Computed values

- La₂ZnVO₆ (#148): r2SCAN net magnetic moment μ 0.10 μB/atom
- Zr₂AlC MAX phase: MACE-MPA-0 (machine-learned potential) mean atomic volume 17.3 Å^3/atom